Calculated properties

Pb2ZrTiO6 (space group R3m), Li on Zr's site; r2SCAN with HSE06 band edges (remark: a further charge may be stable); most positive thermodynamically stable charge state 0.00 e; lower limit of the stable charge states -3 e
As vacancy with added F near the Al2O3/As-terminated GaAs(001) interface, 0.7 Å beneath the top (001) surface of GaAs, As-terminated, in contact with Al2O3, interface 1; HISS (remark: one site in one model; includes a wider rearrangement of the stack; the defect moves or rebonds away from this site; its depth differs with its charge; not checked against measurements); F binding energy E_b (free-atom reference, positive if bound, E_F at GaAs midgap) 6.45 eV; BE w.r.t. free F atom (positive = bound, E_F at GaAs CB edge) 5.64 eV
monoclinic (P21/c) HfO2 with Mg on 3.12% of the cation sites, compensating vacancies on 1.56% of the O sites and uncompensated vacancies on 1.56% of the O sites, stress-free, one quasi-random Hf31MgO62 cell; HSE06 (remark: not checked against measurements); mean static dielectric constant at fixed strain 16.8; tr(ε_∞)/3 4.34; lowest principal static κ at fixed strain 14.3; intermediate principal component of the static permittivity tensor (clamped) 17.3; greatest principal value of the static relative permittivity tensor at zero strain change 18.7
interstitial F in amorphous InGaZnO4 (cooled at 270 K/ps), at a site where it rests at charge -1 as a fluoride ion, with F bonded to Ga at 1.97 Å, In at 2.18 Å, Fermi level at the conduction band minimum, against ½F2; HISS (remark: a learned potential made the glass; not checked against measurements; one site in one model); E^f (q = -1) -3.93 eV
SiHCl2 adsorbed on Si-terminated tetragonal MoSi2(112) precovered with 3.6 (Cp) per nm², simulation cell of 1.65 nm² in the surface plane; RPBE//rev-vdW-DF2 (remark: the same calculation in rev-vdW-DF2 missed its lab check on clean surfaces; the layer rearranges into a higher form than its reference, and a lower one may exist; an adsorbed state may be short-lived; the search may have missed a lower arrangement of the layer; the clean surface's cell may differ in width); adsorption energy relative to that on the clean surface (positive = destabilized) 1.66 eV
reaction Al(CH3)2Cl* → Al(CH3)2* + Cl* on Al-terminated γ-TiAl(110) precovered with 3.7 CH3CH(CH3)O per nm², simulation cell of 1.37 nm² in the surface plane; harmonic transition-state theory on optB88-vdW//rev-vdW-DF2 (remark: the same calculation in rev-vdW-DF2 missed its lab check on clean surfaces' barriers; the layer rearranges into a higher form than its reference, and a lower one may exist; the search may have missed a lower arrangement of the layer; any barrier to entering the layer is left out; no saddle, as the path falls straight to the products; may be too fast, as any rise to the separated fragments isn't counted); log10 of the reactive uptake coefficient at 300 °C, excluding site blocking by the layer -4.2
baddeleyite-type HfO2, substitutional Sn on the Hf site adjacent to a Cu interstitial defect (Sn(Hf)–Cu(i)), 0 charge state, S = 1/2, symmetry close to C1; r2SCAN on HSE06 geometries (remark: this charge is never the stable one); N↑ − N↓ summed over all Cu atoms 0.10 electrons; N↑ − N↓ summed over all Hf atoms 0.07 electrons; N↑ − N↓ summed over all O atoms 0.50 electrons; N↑ − N↓ summed over all Sn atoms 0.33 electrons
OH/H-terminated Si0.5Ge0.5(100) (OH on dimer Si, H on dimer Ge, on alternate sides of the row), etch step (*GeH)(*Si)2Si(OH) + HF(g) → (*GeH)(*Si)SiF(OH) + *SiH (HF breaking the Si-Si back bond), Si site with starting neighbours O 1.66 Å, Si 2.35 Å, Si 2.37 Å, Ge 2.47 Å, cell area 1.22 nm²; ωB97M-V//r2SCAN+rVV10 with a CCSD(T) cluster correction (remark: not checked against measurements; one random arrangement of the alloy); E_ads before reaction (negative = bound) -0.62 eV; product energy with respect to the separated reactants -0.97 eV
a-Si3N4 with mixed NH2/NH termination (restructured, HF uptake of 5.2 molecules nm⁻²), removal of one surface atom as NH3(g), lateral cell area of 1.16 nm²; rev-vdW-DF2//r2SCAN+rVV10 (remark: not checked against measurements; a rebuilt layer, which a real surface needn't reach; an upper bound; one patch of a glass that a learned potential made; the starting surface has a lower form); E_removal (easiest site found, any ligands from the surface) 0.53 eV
Ga2O3 (amorphous), O atom (bonded to 3 Ga; 2.53 Å from the defect) at interstitial H (charge -1; as a hydroxyl; nearest metals Ga at 2.4 Å, Ga at 2.5 Å, Ga at 2.7 Å, Ga at 2.7 Å and Ga at 2.8 Å); HSE06 on r2SCAN geometries (remark: such values missed their lab check; a learned potential made the glass; metals trap two of the electrons); ¹⁷O quadrupolar coupling constant C_Q 5.62 MHz
reaction TiCpCl3* + SiI3* → TiCpCl2* + SiClI3* on Si-terminated C49-TiSi2(021) (axes a < c < b); harmonic transition-state theory on rev-vdW-DF2 (remark: this method missed its lab check on barriers; an adsorbed state has a lower form, perhaps behind a barrier; the surface itself rearranges; an adsorbate has partly split; only an estimate, as no saddle converged; further bonds break past the saddle); log10 of the forward rate coefficient in s⁻¹ per surface site at 200 °C, for unit coverages of the reactants 6.0; log10 of the forward rate coefficient in s⁻¹ per surface site at 300 °C, for unit coverages of the reactants 7.1; log10 of the forward rate coefficient in s⁻¹ per surface site at 400 °C, for unit coverages of the reactants 7.8
aqueous oxidation of the Si-H bond in SiH3-H by H2O2 with HF, 3 additional explicit water molecules, 1 M preassociated etchant, single-step oxidation; DLPNO-CCSD(T)/CBS//B3LYP-D4 plus ωB97M-V/SMD solvation (remark: this method missed its lab check); free energy of activation ΔG_act (25 °C, max. rise from reactants or any prior minimum) 142.1 kJ mol⁻¹; per-bond log10 TST rate (rate in s⁻¹) for 1 M preassociated etchant at T = 25 °C -12.1